Compound & Space group & System & Functional & Result \\
\hline
MnFePtNi$_{5}$ & Amm2 & +3% [100] uniaxial strain & DFT (PBEsol) & longest distance from Pt to its first shell of neighbours 2.602 Å; mean transverse strain -0.995 % \\
Mg$_{6}$Pd$_{8}$SbAs & P2/m & - & DFT (r2SCAN) & volume 16.0 Å³/atom \\